First-principles data

According to PBE+D3(BJ), an atomically thin sheet of orthorhombic WMoSe4 (Pmma, no. 51) (3-layer slab) has a hole mass (harmonic mean over directions) of 0.943 m_e.